Calculated properties

Task: estimate the r2SCAN meta-GGA result for the O-doped Σ3 (112)[1-10] symmetric tilt grain boundary of fcc Cu (interstitial, 1.6 solute atoms/nm²).
Answer: min. O-Cu interatomic distance, d_min 1.95 Å, net atomic charge of the O solute from Bader analysis -1.11 e and increase in normal expansion over the pure, solute-free grain boundary 0.20 Å